Formula  Symmetry  System  expt.  Theory  Result
ThOI2  R3m  sheet, 4 layers  -  r²SCAN+D3(BJ)  cleavage energy E_cl 0.27 J/m^2
ceria (CeO2)  Fm-3m  (3 1 1) facet, slab thickness = 9.8 Å  CeO2 (Fm-3m): mean surface energy 1.16 J/m² (surface enthalpy, anhydrous surface, averaged over facets, calorimetry on nanoparticles)  r2SCAN meta-GGA  γ_surf 1.61 J/m^2